Ti3O5 (space group C2/m)
functional: r2SCAN+U
average phonon frequency of the Ti atoms: 292 cm⁻¹
average phonon frequency of the O atoms: 424 cm⁻¹

MgZnTe2 (space group Cm)
functional: r2SCAN+rVV10
average phonon frequency of the Mg atoms: 237 cm⁻¹
average phonon frequency of the Zn atoms: 132 cm⁻¹
average phonon frequency of the Te atoms: 103 cm⁻¹

BaNiNpS3 (barium nickel neptunium sulfide) (space group Cmcm)
functional: r2SCAN
average phonon frequency of the Ba atoms: 85 cm⁻¹
average phonon frequency of the Ni atoms: 139 cm⁻¹
average phonon frequency of the Np atoms: 103 cm⁻¹
average phonon frequency of the S atoms: 236 cm⁻¹

Zr3Si (zirconium silicide) (space group P42/n)
functional: r2SCAN
average phonon frequency of the Zr atoms: 146 cm⁻¹
average phonon frequency of the Si atoms: 296 cm⁻¹

PtN2 (space group Pa-3)
functional: r2SCAN
average phonon frequency of the Pt atoms: 213 cm⁻¹
average phonon frequency of the N atoms: 705 cm⁻¹

CaTe2O5 (space group P21/c)
functional: r2SCAN
average phonon frequency of the Ca atoms: 215 cm⁻¹
average phonon frequency of the Te atoms: 179 cm⁻¹
average phonon frequency of the O atoms: 413 cm⁻¹

CuGeAsS (space group R3m)
functional: r2SCAN
average phonon frequency of the Cu atoms: 124 cm⁻¹
average phonon frequency of the Ge atoms: 192 cm⁻¹
average phonon frequency of the As atoms: 180 cm⁻¹
average phonon frequency of the S atoms: 271 cm⁻¹

Hf6ON (space group R-3)
functional: r2SCAN
average phonon frequency of the Hf atoms: 128 cm⁻¹
average phonon frequency of the O atoms: 415 cm⁻¹
average phonon frequency of the N atoms: 512 cm⁻¹

scandium aluminate (space group R-3)
functional: r2SCAN
average phonon frequency of the Sc atoms: 299 cm⁻¹
average phonon frequency of the Al atoms: 401 cm⁻¹
average phonon frequency of the O atoms: 473 cm⁻¹

Ag2CuF6 (silver copper fluoride) (space group P21/c)
functional: r2SCAN
average phonon wavenumber: 228 cm⁻¹
Debye temperature from the mean phonon frequency: 438 K
width of the widest forbidden frequency range between phonon bands: 40 cm⁻¹
ZPVE: 42.4 meV per atom
specific heat c_v at 298 K: 0.505 kJ/(kg K)

Cu2InGaS4 (copper indium gallium sulfide) (space group I-4)
functional: r2SCAN
average phonon frequency of the Cu atoms: 112 cm⁻¹
average phonon frequency of the In atoms: 125 cm⁻¹
average phonon frequency of the Ga atoms: 178 cm⁻¹
average phonon frequency of the S atoms: 274 cm⁻¹

Sr2Bi2O5 (space group Pnma)
functional: r2SCAN
average phonon frequency of the Sr atoms: 138 cm⁻¹
average phonon frequency of the Bi atoms: 114 cm⁻¹
average phonon frequency of the O atoms: 357 cm⁻¹

KAmSe4 (potassium americium selenide) (space group P4/nbm)
functional: r2SCAN+rVV10
average phonon frequency of the K atoms: 113 cm⁻¹
average phonon frequency of the Am atoms: 79 cm⁻¹
average phonon frequency of the Se atoms: 131 cm⁻¹

Cs2PbCl6 (space group Fm-3m)
functional: r2SCAN+rVV10
average phonon frequency of the Cs atoms: 55 cm⁻¹
average phonon frequency of the Pb atoms: 104 cm⁻¹
average phonon frequency of the Cl atoms: 152 cm⁻¹

In3(PO4)2 (space group I-43d)
functional: r2SCAN
average phonon frequency of the In atoms: 130 cm⁻¹
average phonon frequency of the P atoms: 634 cm⁻¹
average phonon frequency of the O atoms: 491 cm⁻¹

La3ZnAlS7 (lanthanum zinc aluminum sulfide) (space group P63)
functional: r2SCAN
average phonon frequency of the La atoms: 104 cm⁻¹
average phonon frequency of the Zn atoms: 156 cm⁻¹
average phonon frequency of the Al atoms: 336 cm⁻¹
average phonon frequency of the S atoms: 231 cm⁻¹